First-principles data

## monoclinic PdCaBr5 (C2/c)
SevenNet-0 (machine-learned potential) results
energy of formation: -1.1 eV per atom

## rhombohedral Ga2S2Te (R3m)
r²SCAN+rVV10 results
energy of formation: -0.5 eV per atom

## tetragonal AuPtSc (I4mm)
PET-OMat-S (machine-learned potential) results
energy of formation: -0.9 eV per atom

## monoclinic Au4CaSr3As4 (C2/m)
SevenNet-l3i5 (machine-learned potential) results
energy of formation: -0.9 eV per atom

## orthorhombic LaSeO (Cmce)
DFT-LDA results
energy of formation: -2.7 eV per atom

## tetragonal Rh2FeNb3 (P4/mmm)
GGA-PBEsol results
energy of formation: -0.3 eV per atom

## orthorhombic Sn4Ga2Co2SrBa (Amm2)
rMS-RPBEl results
remark: doubtful: it includes the strain energy of another functional's geometry
energy of formation: -0.4 eV per atom

## trigonal AlGa2PSb2 (P3m1)
DFT-LDA results
energy of formation: -0.2 eV per atom

## orthorhombic Ga3In2P3Se3 (Pmm2)
MACE-MPA-0 (machine-learned potential) results
energy of formation: -0.5 eV per atom

## Y4ZrCu (P4/mmm)
GGA-PBEsol results
energy of formation: 0.0 eV per atom

## TiAuB (P-3m1)
r²SCAN+rVV10 results
energy of formation: -0.7 eV per atom

## monoclinic SiSSe (P21/c)
DFT-LDA results
energy of formation: -0.6 eV per atom

## monoclinic AlIn3PAs3 (Cm)
HSE06 hybrid DFT results
energy of formation: -0.4 eV per atom

## orthorhombic PdZr2Si2 (Immm)
PET-OMat-S (machine-learned potential) results
energy of formation: -0.9 eV per atom

## cubic OsTaLiSi (F-43m)
WC results
energy of formation: -0.5 eV per atom

## FeGaGe (F-43m)
HSE06 hybrid DFT results
energy of formation: 0.6 eV per atom

## tetragonal PbSrSe2 (P4/mmm)
HSE06 hybrid DFT results
energy of formation: -1.4 eV per atom

## tetragonal Ga3SrSi (I4mm)
MS-PBEl results
energy of formation: -0.3 eV per atom

## tetragonal tricalcium aluminate (I4/mmm)
DFT-LDA results
remark: doubtful: it includes the strain energy of another functional's geometry
energy of formation: -3.4 eV per atom
experiment: Ca3Al2O6 (Pa-3): formation enthalpy = -3561 kJ/mol (298 K)

## AuAlS2 (I-42d)
DFT-LDA results
energy of formation: -0.7 eV per atom

## IrCu8 (I4/mmm)
PET-OMat-S (machine-learned potential) results
energy of formation: 0.0 eV per atom

## monoclinic In2NaKI3Br (Pm)
r2SCAN meta-GGA results
energy of formation: -1.2 eV per atom

## rhombohedral Al4GaAsSb4 (R3m)
r2SCAN meta-GGA results
energy of formation: -0.3 eV per atom

## cubic SnNiRuSc (F-43m)
r2SCAN meta-GGA results
energy of formation: -0.5 eV per atom

## monoclinic SnHf2STe5 (Cm)
r²SCAN+D3(BJ) results
energy of formation: -0.8 eV per atom

## tetragonal SnTi2Mg (P4/mmm)
PET-MAD-S 1.6 (machine-learned potential) results
energy of formation: -0.2 eV per atom

## tetragonal TaZr4ScSi4 (P4/m)
r²SCAN+SOC results
remark: doubtful: it includes the strain energy of another functional's geometry
energy of formation: -0.9 eV per atom

## orthorhombic NbTi2 (Cmcm)
GGA-PBEsol results
energy of formation: 0.1 eV per atom

## tetragonal AlMoSb (I4mm)
HSE06 hybrid DFT results
remark: doubtful: it includes the strain energy of another functional's geometry
energy of formation: -0.2 eV per atom

## hexagonal PdYP (P63/mmc)
AM05 results
energy of formation: -1.3 eV per atom

## tetragonal NbSrO3 (I4/mcm)
rSCAN results
remark: doubtful: it includes the strain energy of another functional's geometry
energy of formation: -3.0 eV per atom

## monoclinic Mg2Si2PSbAs2 (C2)
AM05 results
remark: doubtful: it includes the strain energy of another functional's geometry
energy of formation: -0.2 eV per atom